formula; symmetry; method; formation energy per atom [eV/atom]
ScTaO4 (scandium tantalate); Cmmm, no. 65; PBE; -3.16
TiRuRhCo; Pmmm; PBE; -0.34